{"compound": "dissociation of adsorbed AlH(CH3)2 into adsorbed Al(CH3)2 and H on PF3-precovered Al/Ni-terminated NiAl(110) (3.2 PF3/nm²)", "system": "0.94 nm² cell", "method": "harmonic transition-state theory on optB88-vdW//rev-vdW-DF2", "remark": "the same calculation in rev-vdW-DF2 missed its lab check on clean surfaces' barriers", "decadic logarithm of the forward rate coefficient in s⁻¹ at 200 °C": 12.7, "decadic logarithm of the forward rate coefficient in s⁻¹ at 300 °C": 12.9, "decadic logarithm of the forward rate coefficient in s⁻¹ at 400 °C": 13.0, "log10 of the reverse rate constant in s⁻¹ at 300 °C, per site at unit coverages": 11.7, "log10(reaction probability per collision from the gas) at 300 °C, site blocking by the layer ignored": 0.0}
{"compound": "normal spinel Al2MgO4", "system": "interstitial Ru", "method": "HSE06", "remark": "a lower state may be missing; this method missed its lab check", "q_min (lowest stable charge state) [e]": -2}